Calculated properties

compound, symmetry, case, functional, result
CaAlF6, Fm-3m, +0.75% uniaxial strain along [111], DFT (LDA), density of electronic states g(E) within roughly 0.2 eV on either side of the Fermi level 1.274 states/eV per atom; energy relative to the unstrained structure 0.042 meV atom⁻¹; tension-positive uniaxial stress 0.121 GPa
tetragonal AuInS₂, I-42d, -, HSEsol+SOC, V/N 23 A^3/atom
tetragonal SrRu₂GeAs, I4mm, -, hybrid DFT (HSE06), bulk modulus B 90 GPa
triclinic CsPbSe₃, P-1, -, DFT-PBEsol, heat of formation -0.5 eV per atom